First-principles data

Q: What does DFT (r2SCAN) give for Fe4Co4PtGa [P4/mmm]?
A: The bulk modulus B is 191 GPa.

Q: What does DFT (r2SCAN) give for TiPd3Si3 [Cmcm]?
A: The volume per atom is 14.5 Å³/atom.

Task: estimate the r2SCAN+U result for GeVO4 [Cmmm].
Answer: total magnetic moment per atom 0.00 μB/atom

Task: estimate the DFT (r2SCAN) result for SrTiCu [Cmcm].
Answer: volume per atom 28.1 Å³/atom

Q: What does DFT (r2SCAN) give for W5AuBi [Pm]?
A: The volume per atom is 18.7 Å³/atom.

Q: What does r2SCAN+DMFT at 600 K with a fixed double counting, paramagnetic give for Mn4Ir2H11 [P1] (double counting: fixed, bands: r2scan, kelvin: 600)?
A: The paramagnetic DMFT band gap is 0.0 eV, the DMFT long-time local moment along one axis in the paramagnetic state, maximum over sites is 4.14 μ_B and the maximum instantaneous local moment along a single axis (DMFT) is 4.21 μ_B.

Q: What does r2SCAN+rVV10 give for TaO2(NO3) [P21/c]?
A: The calculated smallest direct band-gap energy Eg,dir is 3.11 eV.

Task: estimate the DFT (r2SCAN) result for α-Rh2As.
Answer: bulk modulus B 211 GPa

Q: What does DFT (r2SCAN) give for BaScP2 [Cmme]?
A: The mass per unit volume is 3.68 g/cc and the E_coh per atom is 4.37 eV per atom.

Q: What does DFT (r2SCAN) give for Ba3ScInN4 [C2/c]?
A: The mass per unit volume is 4.77 g/cc, the E_coh per atom is 4.36 eV per atom and the DOS(EF) is 0.294 per eV per atom.

Q: What does DFT (r2SCAN) give for Fe3N3H2 [P1]?
A: The volume per atom is 10.2 Å³/atom.

Task: estimate the r2SCAN+rVV10 result for the (111) face of AgSbTe [P2/c].
Answer: surface energy per unit area 0.33 J m-2

Q: What does DFT (r2SCAN) give for Ni4Pd3Cu [R-3m]?
A: The shear modulus is 74 GPa and the E is 194 GPa.

Q: What does DFT (r2SCAN) give for MgBeSe2 [I-42d]?
A: The bulk modulus B is 63 GPa.

Q: What does DD-RSH-CAM with spin-orbit coupling give for YBeBO4 [I-4]?
A: The calculated band-gap energy is 9.44 eV.

Task: estimate the DFT (PBEsol) result for MgTi2CN2 [P-3m1].
Answer: formation enthalpy -1.25 eV per atom

Task: estimate the DFT (r2SCAN) result for Mg2Mn2SnSb [P4mm].
Answer: bulk modulus B 55 GPa

Q: What does PET-OMat, harmonic, on a structure that the potential relaxed and DFT didn't give for VWSi2 [Pm]?
A: The frequency of the softest zone-centre optic mode with a machine-learning interatomic potential (negative when imaginary) is 82 cm-1, the MLIP highest zone-center phonon frequency without the non-analytical correction is 521 cm-1, the lowest cell-doubling zone-boundary phonon frequency (MLIP, imaginary modes shown as negative) is 48 cm-1, the frequency of the most unstable phonon mode with a machine-learned interatomic potential (negative, or 0 if all modes are stable) is 0 cm-1, the highest phonon frequency from a machine-learned interatomic potential is 522 cm-1 and the ⟨ωph⟩ (ML potential) is 255 cm-1.

Q: What does DFT (r2SCAN) give for Ca2Si3S [R-3m]?
A: The formation enthalpy is -1.01 eV per atom.

Task: estimate the DFT (r2SCAN) result for Ta(BF4)F4 [C2/m].
Answer: volume per atom 15.8 Å³/atom

Q: What does DFT (r2SCAN) give for Zn3MoN4 [I-42m]?
A: The mass per unit volume is 6.00 g/cc and the E_coh per atom is 4.00 eV per atom.

Task: estimate the DFT (r2SCAN) result for Mo3Mn2C [P4132].
Answer: calculated band-gap energy 0.00 eV

Q: What does DFT (r2SCAN) give for Co4BeSi8 [Cmmm]?
A: The total magnetic moment per atom is 0.00 μB/atom.

Task: estimate the r2SCAN+rVV10 result for MgCoSb6 [C2/m].
Answer: formation enthalpy -0.04 eV per atom

Task: estimate the DFT (r2SCAN) result for Zn3TeO6 [C2].
Answer: total magnetic moment per atom 0.00 μB/atom

Task: estimate the DFT (r2SCAN) result for Ca2SnS4 [Pbam].
Answer: r2SCAN high-frequency relative permittivity 6.06

Task: estimate the hybrid DFT (HSE06) result for BaGe2P2 [P42mc].
Answer: calculated band-gap energy 1.25 eV

Task: estimate the DFT (r2SCAN) result for Fe6GeSi [P4/mmm].
Answer: r²SCAN-calculated μ_0M_s 1.79 T

Q: What does DFT (r2SCAN) give for NiBe3 [Fm-3m]?
A: The volume per atom is 8.3 Å³/atom.

Task: estimate the r2SCAN+rVV10 result for NiZn2As2Br2 [P-3m1].
Answer: mass per unit volume 5.41 g/cc, E_coh per atom 2.90 eV per atom and DOS(EF) 0.229 per eV per atom

Task: estimate the r2SCAN+rVV10 result for Mg4Si2O7F2 [Imm2].
Answer: volume per atom 15.3 Å³/atom

Task: estimate the AFQMC on the volume (with the RPA's size correction and r2SCAN's curve) result for MgZn2GaN3 [R3m].
Answer: bulk modulus from auxiliary-field quantum Monte Carlo 153 GPa and V0 (AFQMC) 11.86 Å³/atom